Simulation summary

r2SCAN gives a Ni dopant on a C site in 3C-SiC (charge-neutral) an on-site spring constant k_min of nickel in the most compliant direction of 13.4 eV/Å², an on-site force constant of Ni along the intermediate principal axis of 18.6 eV/Å² and a Ni self-force constant along the stiffest principal axis of 32.3 eV/Å².

r2SCAN predicts that the Ni interstitial in zinc-blende BP (charge-neutral) has an onsite force constant Φii of the nickel atom along any direction of 6.2 eV/Å².

HSE06 gives interstitial Ni in α-Al2O3 in R-3c (charge +2, 2 unpaired electrons) an on-site spring constant k_min of nickel in the most compliant direction of 23.2 eV/Å², an on-site force constant of Ni along the intermediate principal axis of 23.2 eV/Å² and a Ni self-force constant along the stiffest principal axis of 32.5 eV/Å².

r2SCAN predicts that the Ni interstitial in 2H-AlN (charge-neutral) has an on-site spring constant k_min of nickel in the most compliant direction of 11.4 eV/Å², an on-site force constant of Ni along the intermediate principal axis of 16.4 eV/Å² and a Ni self-force constant along the stiffest principal axis of 16.4 eV/Å².